Computed values

LDA predicts that TiSi₂O₆ (C222) has a volume of 15 Å³ per atom.
BLYP gives NiAs-type CrTe (biaxially strained by -2% in the (0001) plane) a calculated band gap of 0.0 eV. When unstrained CrTe (B8_1 (NiAs type), P63/mmc) is measured, the band gap is 0 eV (metallic, no gap).